The etch step (*Si)(*SiH)2SiH + H2O(g) + H2O(g) → (*SiH)2SiH(OH) + *SiH + H2O(g) (H2O breaking the Si-Si back bond, with a second H2O as the proton's relay) on Si(110), with one H on each top Si atom (1.25 nm² cell) was studied in r2SCAN+rVV10 (remark: not checked against measurements), where its co-adsorption energy of the two reactant molecules (negative if bound) equals -0.54 eV, its ΣE(isolated products) − ΣE(isolated reactants) equals -0.21 eV, its rxn energy (sep. reactants → sep. products, best site found) equals -0.28 eV, its reaction energy from separated reactants to adsorbed products equals -0.58 eV and its desorption energy of the gas-phase product equals 0.38 eV.
The Al_Ga–B_Ga complex in wurtzite gallium mononitride (charge +1, Cs symmetry, local vibrational mode: the 8th highest of 10 found about its light atoms, in a phonon gap) was studied in r²SCAN (remark: its lab check passed, but had no case like this; further local modes may be missing), where its Δω_harm (¹¹B→¹⁰B at defect B) equals 3.5 cm⁻¹.
Within harmonic transition-state theory on r2SCAN+rVV10//rev-vdW-DF2, the reaction Mo(PhEt)2* + O* → Mo(PhEt)* + cyclo[C(CH2CH3)(O)CHCHCHCHCH]* on Mo(110) (PhEt: ethylbenzene) (remark: the same calculation in rev-vdW-DF2 missed its lab check on barriers; an adsorbate's ring lies on the surface, and has nearly left its metal; the path may rise further; only an estimate, as no saddle converged) is found to have a log10 k_b (s⁻¹ per site, unit coverages) at 300 °C of -14.8.
The Va_Ge–Hᵢ complex in α-quartz germanium(IV) oxide (space group P3₁21, No. 152) (charge 0, spin 1/2, about C1 symmetry, nucleus: O with 2 Ge at 1.74 to 1.75 Å, 2.9 Å from the atom with the most spin) was studied in HSE06, where its ¹⁷O principal hyperfine coupling constant (smallest in magnitude) equals -5.52 MHz, its ¹⁷O principal hyperfine coupling constant (middle by magnitude) equals -5.54 MHz, its largest-magnitude principal value of the ¹⁷O hyperfine tensor equals -13.1 MHz and its A_iso^core(¹⁷O) equals 1.72 MHz.
one monolayer of SnGeSe₂ in the SnS structure type, oriented with Ge,Se above and Sn,Se below (undistorted form, cell fixed to the polar phase) was studied in r²SCAN (remark: not checked against measurements), where its energy relative to the polar phase equals 483.58 meV per 4-atom cell.
Within HSE06, O interstitial near the amorphous HfO₂/amorphous InGaZnO₄ interface (0.8 Å into the amorphous InGaZnO4 from interface 2, bonded to 1 Hf + 1 In + 1 O at charge +1, bonded to 1 Ga + 2 Hf at charge -2) (remark: one site in one model; the defect moves or rebonds away from this site; its depth differs with its charge) is found to have a net magnetic moment (spin only) in charge state -1 of 1 Bohr magnetons, a distance from the O atom to its nearest bonded neighbor, Ga, in the -1 charge state of 1.994 Å, an IAO charge of the O atom, charge state -1 of -0.85 e and a peak single-atom spin from Hirshfeld population analysis, on O, in the -1 charge state of 0.74 Bohr magnetons.
the reactant complex of the gas-phase ligand exchange NbH3F2 + AlH3 → NbH4F + AlH2F (singlet) was studied in PW6B95-D3(BJ)//ωB97X-D3(BJ) (remark: not checked against measurements), where its H − H(separated reactants) at 298 K equals -119.1 kJ/mol.
One Kr atom in ZrSiO₄ glass was studied in r2SCAN on r2SCAN+rVV10 geometries (remark: not checked against measurements; a learned potential made the glass; in some cells what the saddle joins is unconfirmed), where its median activation energy of permeability for 5 model cells (peak of the lowest-barrier path across the glass, gas-phase reference) equals 3.57 eV and its 5-cell median of the bottleneck energy on the easiest diffusion path through the glass, relative to the most stable site equals 3.11 eV.
An O atom (of a hydroxyl; neighbours Ga at 1.97 Å (which has 5 O), Ga at 1.97 Å (5 O); H at 0.974 Å; 0.97 Å from the defect) at interstitial H (charge +1; as a hydroxyl; nearest metals Ga at 2.4 Å, Ga at 2.5 Å, Ga at 2.9 Å, Ga at 2.9 Å and In at 3.4 Å) in amorphous mixed oxide of indium, gallium and zinc in the atomic proportions 2:3:1 (broadened by 1 eV, energy scale aligned to the experimental peak of ZnO) was studied in r2SCAN with a full core hole (remark: not checked against measurements; a learned potential made the glass), where its O K-edge XANES peak height (absolute cross section, peak 1 of 3) equals 1.65 Mb, its peak absorption cross section at the oxygen K edge (2nd peak out of 3) equals 0.73 Mb and its peak absorption cross section σ_peak at the oxygen K edge (3rd peak out of 3) equals 0.78 Mb.
Within r2SCAN+rVV10//rev-vdW-DF2, CH3 adsorbed on Rh(211) precovered with 1.7 (EtCp) per nm² (1.78 nm² cell) (remark: the same calculation in rev-vdW-DF2 missed its lab check on clean surfaces; the slab's lower magnetic state isn't used) is found to have an adsorption energy E_ads (negative = bound) of -2.37 eV.
Within ωB97M-V/SMD//B3LYP-D4, the transition state in the aqueous cleavage of the Zr-N bond of ZrF3-NH2 (a cluster model of the oxidised surface of a nitride of Zr) by OH⁻ (3 further explicit waters, etchant at 1 mol/L, hydrolysis; at this point: Zr-N breaks) is found to have a Zr(central)–N(leaving) Wiberg index of 0.07, a q_IAO(central Zr) of 1.84 e and a leaving-nitrogen IAO charge of -0.84 e.
Within r2SCAN on HSE06 geometries, a pair made of a gallium dopant on a silicon site and a vanadium dopant on a silicon site in 4H-carborundum (4H polytype, charge -1, spin 1/2, on the hexagonal site of Si and the quasi-cubic site of Si, about Cs symmetry, nucleus: C with 2 Si at 1.84 Å, 1 V at 1.92 Å and 1 Ga at 2.02 Å, 1.92 Å from the atom with the most spin) is found to have a N↑ − N↓ in the atom's Voronoi cell of -0.025 electrons.
An O atom (bonded to 4 In; 3.37 Å from the defect) at an O vacancy holding two H (charge 0; as two H on metals; the missing O was bonded to 2 In and 1 Zn; nearest metals Zn at 2.0 Å, In at 2.2 Å, In at 2.5 Å, Zn at 2.7 Å and In at 3.5 Å) in a-InZnO (In:Zn = 5:1) was studied in LAK on r2SCAN geometries (remark: such values missed their lab check; a learned potential made the glass; includes a lasting rearrangement of the glass), where its electric quadrupole coupling constant C_Q of the O-17 nucleus equals -4.30 MHz.
Within PBEsol, calcium and silicon co-doped GaN, hexagonal BN-like polymorph with planarity enforced, 8.33% and 8.33% of cation sites respectively (film constrained in plane to the (0001) net of the wurtzite phase, equibiaxial strain +2%, alloy modeled by one Ga₄₀Ca₄Si₄N₄₈ SQS) (remark: not checked against measurements) is found to have a lattice constant a of 3.270 Å and a unit-cell dimension along the c axis of 4.807 Å.
Within binary-encounter-Bethe (BEB) theory on Hartree-Fock orbitals with an ωB97M-V threshold, gaseous Ge(NCO)4 (name: tetrakis(isocyanato)germane) (remark: this method missed its lab check) is found to have a maximum total EI cross section of 17.3 Å².
A C atom (in CH3; bonded to 3 H, and to Al of the surface) of the adsorbed product of the step AlMe2(OiPr) → AlMe(OiPr)* + Me* on Al(111) (clean surface) (adsorbed at an areal density of 0.91/nm²) was studied in r2SCAN ΔSCF on r2SCAN+rVV10 geometries (remark: not checked against measurements; the product may have lower forms), where its ΔBE (C 1s, adsorbate-free surface WF added) vs. C bonded to 3 H and Al in the gas-phase DMAI monomer, AlMe2(OiPr) equals -2.35 eV, its initial-state part of the C 1s shift (relative to C bonded to 3 H and Al in gaseous AlMe2(OiPr), after adding the adsorbate-free surface's work function) equals 0.25 eV and its final-state (screening) part of the C 1s shift (relative to C bonded to 3 H and Al in gaseous AlMe2(OiPr), after adding the adsorbate-free surface's work function) equals -2.60 eV.
Within RPBE on rescaled rev-vdW-DF2 geometries, hydrogen outdiffusion at the copper (100) surface (H coverage 10.2 atoms/nm² (6 per cell), most weakly bound atom moving from its most stable subsurface site (depth ≤ 2.15 Å) to its most stable surface site, the rest staying adsorbed) (remark: not checked against measurements; a host atom moved far off its site; metastable, as a structure with another adatom moved lies lower; the saddle leads to a state with another adatom moved) is found to have an effective barrier for the overall process, ZPE not included of 0.00 eV.
H_i near a-Al₂O₃ on β-Ga₂O₃(2̄01) (4.3 Å into the β-Ga2O3 from interface 1, bonded to 1 O at charge +1, bonded to 2 Ga at charge -1) was studied in HISS (remark: one site in one model; the same calculation in HSE06 missed its lab check), where its (+1/-1) defect level above E_V of β-Ga₂O₃ equals 5.10 eV.
Within RPBE//r2SCAN+rVV10, the etch reaction AlF3(s) + 3 Hacnac(g) → Al(acnac)3(g) + 3 HF(g) (acnac = 4-iminopent-2-en-2-olate) of AlF₃ (bulk) (space group R-3c) (remark: only r2SCAN+rVV10 has a lab check's verdict) is found to have an overall energy of reaction per atom etched of 2.38 eV.
Within HSE06 (relaxed in HSE06), one H sitting in an O vacancy of amorphous Sn-Zn oxide having Sn:Zn = 2:1 (site-averaged, E_F at the CBM, relative to ½O₂ and ½H₂) (remark: a learned potential made the glass; not checked against measurements; some of its traps are shallow in r2SCAN, and may ionise in a larger cell; at some sites another trap is over 1 eV lower) is found to have an E^f (q = -1) of 4.20 eV.
Within HSE06 on r2SCAN geometries, a Ga atom (bonded to 4 O; to 5 O without the defect; 2.65 Å from the defect) at an O vacancy with one H 3.2 Å away (charge -1; as H on metal; the missing O was bonded to 3 In and 1 Ga; the metals nearest to the vacant site are Ga at 1.7 Å, In at 1.8 Å, In at 2.5 Å, Ga at 3.6 Å and Ga at 3.7 Å) in a-InGaO (In:Ga = 1:1) (remark: such values missed their lab check; a learned potential made the glass; metals trap two of the electrons, and in HSE06 such forms are almost never as stable as charge +1) is found to have a ⁷¹Ga QCC (C_Q) of 27.2 MHz.
orthorhombic TaIr (space group Pmma, No. 51) ((110) single crystal, in-plane transport perpendicular to [001], fully diffuse surface scattering (p = 0)) was studied in PBEsol + a Boltzmann size-effect model (remark: not checked against measurements; its bulk resistivity comes from a calculation that missed its lab check; the lattice has imaginary phonons at 295 K in one or more functionals), where its resistivity of a 5 nm wide square wire at 295 K equals 65.6 μΩ·cm, its resistivity of a 10 nm wide square wire at 295 K equals 54.8 μΩ·cm and its resistivity of a 20 nm wide square wire at 295 K equals 49.3 μΩ·cm.
carbon at the [11̄0] tilt Σ3 (112) symmetric coincidence-site-lattice grain boundary in BCC W (A = 0.74 nm² per solute) was studied in RPBE (remark: the same calculation in r2SCAN missed its lab check), where its ΔE_seg for the lowest-energy segregation site, bulk W interstitial reference (negative = attractive) equals -1.56 eV.
Within RPBE-D3(0) on r2SCAN+rVV10 geometries, atomic fluorine (one atom) on a free-standing pristine two-layer sheet of hexagonal SiO₂ (remark: barely checked against measurements) is found to have an energy required to remove the atom from its most stable site to the free-atom state of 1.09 eV and an adsorption energy referenced to ½ F₂, at the deepest site of -0.11 eV.